Computed values

* 2H-tin(IV) sulfide: hybrid DFT (HSE06) (remark: of the electrons alone, at long wavelengths) refractive index 2.30, birefringence 0.719; vs experiment: refractive index = 2.16 (at 589 nm, least principal value), size of the birefringence = 0.69 (CdI2 type, single crystal, at 690 nm)
* trimagnesium diborate in Pnnm, orthorhombic: PBE0 (remark: of the electrons alone, at long wavelengths) refractive index 1.64, birefringence 0.0201; vs experiment: refractive index = 1.6527 (kotoite, single crystal, at 589 nm, least principal value, artificial crystal, prism)
* rock-salt rubidium iodide: HSEsol (remark: of the electrons alone, at long wavelengths) refractive index 1.64, birefringence 0.000; vs experiment: refractive index = 1.647 (single crystal, at 589 nm, 298 K)
* B1 calcium sulphide: revPBE+D3 (remark: of the electrons alone, at long wavelengths) refractive index 2.24, birefringence 0.000